First-principles data

Compound & Space group & System & Theory & Remark & Result \\
\hline
rutile MgF2 & P42/mnm & S on F's site & HSE06 & - & minimum S–F interatomic distance in charge state +2 1.64 Å; Δr(S) from the lattice site, q = +2 1.24 Å; minimum S–F interatomic distance in charge state +1 1.74 Å; Δr(S) from the lattice site, q = +1 0.31 Å; minimum S–Mg interatomic distance in charge state -1 2.26 Å; Δr(S) from the lattice site, q = -1 0.65 Å \\
α-aluminium fluoride & - & S_F center & DD-RSH-CAM & this charge state isn't settled & minimum S–F interatomic distance in charge state +5 1.46 Å; Δr(S) from the lattice site, q = +5 0.86 Å; minimum S–F interatomic distance in charge state +4 1.48 Å; Δr(S) from the lattice site, q = +4 1.40 Å; minimum S–F interatomic distance in charge state +2 1.64 Å; Δr(S) from the lattice site, q = +2 1.44 Å \\